Computed values

| Compound | Space group | System | Theory | Static relative permittivity supplied to AMSET | Effective polar-optical-phonon (POP) energy [meV] |
|---|---|---|---|---|---|
| PtSnSe | P213 | temperature: 600, bands: hse06, carriers: holes, doping: 19 | phonons at Γ and the response to a field (r2SCAN) | 29.0 | 21 |
| hexagonal La2O2S | P-3m1, no. 164 | - | phonons at Γ and the response to a field (r2SCAN) | 16.1 | 54 |
| MgZn4Se5 | I-4 | temperature: 600, bands: hse06, carriers: electrons, doping: 19 | phonons at Γ and the response to a field (r2SCAN) | 8.9 | 32 |
| columbite-type V2ZnO6 | - | - | phonons at Γ and the response to a field (r2SCAN) | 26.6 | 68 |
| ZnCu2GeTe2S2 | P1, no. 1 | temperature: 300, bands: hse06, carriers: electrons, doping: 19 | phonons at Γ and the response to a field (r2SCAN) | 14.1 | 29 |
| Ba3CO3Cl4 | Pnma, no. 62 | - | phonons at Γ and the response to a field (r2SCAN) | 9.5 | 26 |
| Cs2PtS2 | Immm | - | phonons at Γ and the response to a field (r2SCAN+rVV10) | 8.6 | 15 |
| Ga2ZnGeN4 | Pmn21, no. 31 | temperature: 600, bands: hse06, carriers: holes, doping: 19 | phonons at Γ and the response to a field (r2SCAN) | 10.0 | 87 |